adsorbed B atom on the Mo(100) surface, 1.3 B/nm², most stable site | r2SCAN+rVV10 on rescaled rev-vdW-DF2 geometries (remark: the same calculation in rev-vdW-DF2 missed its lab check on pure metals) | adsorption energy of B relative to gas-phase BH3 − 3/2 H2 (negative = exothermic): -2.31 eV
gaseous SiOClBr, name: bromochlorooxosilicon | binary-encounter-Bethe (BEB) theory on G0W0 levels//ωB97X-D3(BJ) (remark: this method missed its lab check) | σ_max (total electron-impact ionization): 11.2 Å²